Simulation summary

gaseous IrCp(CO)(NCMe), name: (acetonitrile)(carbonyl)(cyclopentadienyl)iridium / binary-encounter-Bethe (BEB) theory on Hartree-Fock orbitals with an ωB97M-V threshold (remark: not checked against measurements) / total electron ionization cross section at 50 eV: 22.7 Å² / total electron ionization cross section at 70 eV: 24.4 Å² / total electron ionization cross section at 100 eV: 24.1 Å² / total electron ionization cross section at 200 eV: 19.6 Å² / total electron ionization cross section at 500 eV: 11.7 Å² / total electron ionization cross section at 1000 eV: 7.17 Å²
amorphous In-Zn oxide (In:Zn = 1:3), O atom (bonded to 1 In and 3 Zn; 3.20 Å from the defect) at an O vacancy holding two H (charge 0; as two H on metals; the missing O was bonded to 1 In and 3 Zn; nearest metals In at 2.0 Å, Zn at 2.1 Å, Zn at 2.1 Å, Zn at 2.3 Å and In at 3.3 Å) / r²SCAN (remark: such values missed their lab check; a learned potential made the glass; the sign means little, as η is near 1) / C_Q(¹⁷O): -2.59 MHz / electric-field-gradient (EFG) asymmetry η: 0.90
fluorinated anatase TiO₂(101) at 10.3 F/nm², reaction Ti(HCOO)3* + F* → Ti vacancy + TiF(HCOO)3(g) at a top Ti atom (originally bonded to 4 O and 2 F), periodic surface cell, 1.16 nm² in area / ωB97M-V//r2SCAN+rVV10 (remark: not checked against measurements) / desorption energy of the etching product: 3.47 eV
C-type yttrium sesquioxide, point defect Ca_Y, on Y bonded to 6 O at 2.28 Å on average, magnetization 1 μB per cell at charge 0 and 0 μB per cell at charge -1 / r²SCAN (remark: the same atoms are lower as another defect; depends on the cell's size; such energies were too low in their lab check) / vertical emission energy for radiative electron capture at charge state 0: 4.22 eV
a Ga dangling bond (backed by three N) with added H near the interface of Si3N4 on the polar faces of GaN, 0.6 Å into the GaN from interface 1, the Ga face, (0001), of GaN against Si3N4 / r²SCAN (remark: one site in one model; a lower structure may be missing; not checked against measurements) / passivation reaction energy relative to H₂ molecules, with the Fermi level at GaN midgap (negative if exothermic): -0.33 eV
bare β-Ga2O3(010), Ge atom (in GeH3; bonded to 3 H, and to O of the surface) of reacted GeH4 (split into GeH3 (on O) and H (on Ga)), coverage 0.73 per nm² / HSE06 ΔSCF on r2SCAN+rVV10 geometries (remark: not checked against measurements; the surface is metastable, as it has a lower form; a 3p hole stands in for the 3d one; other products may be lower) / Ge 3d5/2 core-level shift with respect to Ge bound to 4 H atoms in gaseous GeH₄: 0.20 eV
CH₃NC(CH₂)N on the Al-terminated (100) surface of NiAl / rev-vdW-DF2 / q_ads (Bader): -2.41 e / ΔΦ (after minus before adsorption) at one adsorbate per 1.0 nm²: -0.25 eV / ω_max of the adsorbate (harmonic): 3069 cm⁻¹
hydroxylated α-Al₂O₃(0001) slab bearing 15.3 bridging OH per square nanometer of surface, band of the antisymmetric deformation of SiH3 bonded to O (mixed with the O-Si stretch of SiH3 bonded to O; 2 modes per cell) at the reacting site after the step O-H* + SiH3(NSi2H6) → O-SiH3* + disilazane, computational cell 1.4 nm² in area / rev-vdW-DF2 (remark: such values missed their lab check in r2SCAN+rVV10; the product may have lower forms) / intensity-weighted ⟨ν̃_harm⟩: 922 cm⁻¹
gas-phase conversion of GaF₃ to Ga(PH₂)F₂ via protonolysis by PH₃ with release of HF / ωB97X-D3(BJ) / newly formed Ga–P bond distance in product 1: 2.27 Å / first-product Mayer bond order for the newly created Ga–P bond: 1.12 / Hirshfeld partial charge on the Ga atom of the first product: 0.60 e / distance between the newly bonded H and F atoms in the second product: 0.93 Å / Mayer bond index for the H-F bond formed in the second product: 0.97
N₂ adsorbed on Ru(0001) with a precoverage of 5.9 CH₃ nm⁻², slab area 1.02 × 10⁻¹⁴ cm² per cell / optB88-vdW//rev-vdW-DF2 (remark: the same calculation in rev-vdW-DF2 missed its lab check on clean surfaces) / adsorbate binding energy (negative = attractive): -0.98 eV / coverage-induced change in adsorption energy from the clean surface (positive if weaker): -0.25 eV
interstitial O near the interface of SiO2 on Si(111), 0.5 Å into the Si from interface 2, bonded to 2 Si at charge 0, bonded to 2 Si at charge -2, Fermi level at the VBM of Si, against O2 molecules / HSE (remark: one site in one model; its depth differs with its charge; not checked against measurements) / formation energy (q = -2): 2.09 eV
zinc-blende gallium monoarsenide (space group F4̄3m, #216), B_Ga-Vac_As complex, charge +3, C3v symmetry, local vibrational mode: the highest of 2, 2-fold degenerate / r²SCAN / harmonic vibrational frequency shift on substituting ¹⁰B for the defect's ¹¹B: 27.7 cm⁻¹